Simulation summary

When the (010) surface of Hg4S2SeTe [Cm] (10.8 Å film) is calculated with LDA, the electron affinity χ is 4.64 eV.